HSE06 on r2SCAN geometries run on amorphous InGaZnO4 cooled from the melt at 3 K/ps, Zn atom (bonded to 5 O at 2.00 to 2.40 Å), defect-free, melt-quenched sample 5 (remark: such values missed their lab check; a learned potential made the glass) finished: ⁶⁷Zn quadrupolar coupling constant C_Q = -22.8 MHz
r2SCAN with semicore states run on amorphous indium gallium zinc oxide with an atomic ratio of In:Ga:Zn = 1:1:2, Zn atom (bonded to 5 O at 2.00 to 2.17 Å), defect-free, melt-quenched sample 2 (remark: such values missed their lab check; a learned potential made the glass) finished: ⁶⁷Zn quadrupolar coupling constant C_Q = 21.7 MHz